First-principles data

the reaction CH3C(CH)C(CH3)CHO* + O* → CH3C(C)C(CH3)CHO* + OH* on Ru(10-15)
functional: r2SCAN+rVV10//rev-vdW-DF2
remark: the same calculation in rev-vdW-DF2 missed its lab check
activation barrier from the separately adsorbed reactants: 1.27 eV